DFT-LDA run on In3Au in P63/mmc, No. 194 (remark: doubtful) finished: D(E) averaged from about 0.2 eV below to about 0.2 eV above E_F = 0.440 states/eV per atom
SCAN run on Al6MoTi in Cmmm, No. 65 finished: D(E) averaged from about 0.2 eV below to about 0.2 eV above E_F = 0.215 states/eV per atom
PW91 run on Ni2PtMn in Pmm2, No. 25 finished: D(E) averaged from about 0.2 eV below to about 0.2 eV above E_F = 0.989 states/eV per atom, electron spin polarization in an energy window around E_F = 4.93 %, largest single-site spin moment (m_max) = 3.379 μ_B
DFT (PBEsol) run on MoGeSi in Cmcm, No. 63 (remark: doubtful) finished: D(E) averaged from about 0.2 eV below to about 0.2 eV above E_F = 0.140 states/eV per atom
DFT (PBE) run on Cu3Ni in R-3m, No. 166 finished: D(E) averaged from about 0.2 eV below to about 0.2 eV above E_F = 0.516 states/eV per atom
DFT (PBEsol) run on W5Ti2 in Fmmm, No. 69 finished: D(E) averaged from about 0.2 eV below to about 0.2 eV above E_F = 0.885 states/eV per atom
DFT-LDA run on Pt3Fe3Co2 in P-4m2, on the lattice of Mn3Fe3Co2 finished: D(E) averaged from about 0.2 eV below to about 0.2 eV above E_F = 1.280 states/eV per atom, electron spin polarization in an energy window around E_F = -21.06 %, largest single-site spin moment (m_max) = 2.138 μ_B
PBE+SOC run on PtZrGe2 in Pmn21, No. 31, under biaxial strain of +3.6% in the (010) plane, other dimensions fixed finished: D(E) averaged from about 0.2 eV below to about 0.2 eV above E_F = 0.445 states/eV per atom
PBE+D3(BJ) run on ZrWS3Se in P3m1, No. 156 (remark: doubtful) finished: D(E) averaged from about 0.2 eV below to about 0.2 eV above E_F = 0.233 states/eV per atom
PW91 run on Zn2CuTe3 in P3m1, No. 156, 2 GPa finished: D(E) averaged from about 0.2 eV below to about 0.2 eV above E_F = 0.380 states/eV per atom
DFT (PBEsol) run on CrZr2Hf in Pmmm, No. 47, -2% isotropic strain within the (010) plane finished: D(E) averaged from about 0.2 eV below to about 0.2 eV above E_F = 1.443 states/eV per atom, avg. Fermi velocity v_F = 3.321 10⁵ m/s, electron spin polarization in an energy window around E_F = -18.15 %, largest single-site spin moment (m_max) = 2.173 μ_B, E(ε) − E(0) = 7.299 meV atom⁻¹, average in-plane stress (tensile positive) = -3.048 GPa
r2SCAN meta-GGA run on In2Sb2Se3Te3 in Imm2, -2% uniaxial strain along [001] (remark: doubtful) finished: D(E) averaged from about 0.2 eV below to about 0.2 eV above E_F = 0.349 states/eV per atom
DFT (PBE) run on WTaS2Se2 in P3m1, No. 156, under biaxial strain of +2.4% in the (0001) plane, other dimensions fixed finished: D(E) averaged from about 0.2 eV below to about 0.2 eV above E_F = 0.426 states/eV per atom
DFT (PBE) run on MnRuAs in P-62m, at 6 GPa finished: D(E) averaged from about 0.2 eV below to about 0.2 eV above E_F = 0.438 states/eV per atom, electron spin polarization in an energy window around E_F = -36.78 %, largest single-site spin moment (m_max) = 3.947 μ_B
DFT (PBE) run on 3R-NbS2 in R3m finished: D(E) averaged from about 0.2 eV below to about 0.2 eV above E_F = 0.851 states/eV per atom, avg. Fermi velocity v_F = 2.529 10⁵ m/s
DFT (PBE) run on In4AuPdSb4 in C222, No. 21 finished: D(E) averaged from about 0.2 eV below to about 0.2 eV above E_F = 0.458 states/eV per atom
vdW-DF run on VPt2Se4Te2 in C2/m, +1.6% uniaxial strain along [010] finished: D(E) averaged from about 0.2 eV below to about 0.2 eV above E_F = 0.557 states/eV per atom, electron spin polarization in an energy window around E_F = 61.80 %, largest single-site spin moment (m_max) = 1.703 μ_B
PBE+D3(BJ) run on BeGeAs2 in P3m1, No. 156 finished: D(E) averaged from about 0.2 eV below to about 0.2 eV above E_F = 0.063 states/eV per atom
DFT (PBE) run on Ni2Pt4Ge2Si in Amm2, No. 38 finished: D(E) averaged from about 0.2 eV below to about 0.2 eV above E_F = 0.239 states/eV per atom
optB88-vdW run on PNbS4 in P-6m2 finished: D(E) averaged from about 0.2 eV below to about 0.2 eV above E_F = 0.623 states/eV per atom
DFT (PBE) run on C15b Laves phase SnCu4Mg (remark: doubtful) finished: D(E) averaged from about 0.2 eV below to about 0.2 eV above E_F = 0.150 states/eV per atom
DFT (PBE) run on MnCaN2 in P63/mmc, No. 194 (remark: doubtful) finished: D(E) averaged from about 0.2 eV below to about 0.2 eV above E_F = 0.121 states/eV per atom, electron spin polarization in an energy window around E_F = 29.70 %
PBE+SOC run on ZnHgMg2O4 in P4mm, No. 99 (remark: doubtful) finished: D(E) averaged from about 0.2 eV below to about 0.2 eV above E_F = 0.032 states/eV per atom
DFT (PBE) run on TaSiCSn in P3m1, on the lattice of GeSiCSn finished: D(E) averaged from about 0.2 eV below to about 0.2 eV above E_F = 0.636 states/eV per atom
SCAN run on TiZrN2 in P-3m1, No. 164, constrained to the ZrMoN2 lattice finished: D(E) averaged from about 0.2 eV below to about 0.2 eV above E_F = 0.511 states/eV per atom
DFT (PBEsol) run on WS3 (tungsten trisulfide) in Pm-3m, No. 221 finished: D(E) averaged from about 0.2 eV below to about 0.2 eV above E_F = 0.624 states/eV per atom, avg. Fermi velocity v_F = 5.413 10⁵ m/s, Hill shear modulus = 44.18 GPa, modulus of elasticity (Hill average) = 116.2 GPa, elastic tensor component C11 = 239.6 GPa, elastic tensor component C12 = 37.26 GPa
DFT (PBEsol) run on Al2PtCo in Fm-3m, No. 225, constrained to the CoNiAl2 lattice finished: D(E) averaged from about 0.2 eV below to about 0.2 eV above E_F = 0.438 states/eV per atom, avg. Fermi velocity v_F = 4.945 10⁵ m/s, electron spin polarization in an energy window around E_F = -14.19 %, largest single-site spin moment (m_max) = 0.767 μ_B
DFT-LDA run on AgLaSb2 in P4/nmm, No. 129 finished: D(E) averaged from about 0.2 eV below to about 0.2 eV above E_F = 0.267 states/eV per atom
r2SCAN+rVV10 run on Nb2TaC3 in Immm, No. 71, shear strain of +4.5% between the [010] and [100] directions finished: D(E) averaged from about 0.2 eV below to about 0.2 eV above E_F = 0.320 states/eV per atom
r2SCAN meta-GGA run on Cr2HF in P-4m2, No. 115, 3 GPa (remark: not the ground state) finished: D(E) averaged from about 0.2 eV below to about 0.2 eV above E_F = 0.709 states/eV per atom, avg. Fermi velocity v_F = 2.019 10⁵ m/s, electron spin polarization in an energy window around E_F = 59.13 %, largest single-site spin moment (m_max) = 2.751 μ_B
DFT (PBE) run on B2 RhAl in Pm-3m finished: D(E) averaged from about 0.2 eV below to about 0.2 eV above E_F = 0.286 states/eV per atom, avg. Fermi velocity v_F = 5.495 10⁵ m/s
MS2 run on PtCu3 in Pm-3m finished: D(E) averaged from about 0.2 eV below to about 0.2 eV above E_F = 0.491 states/eV per atom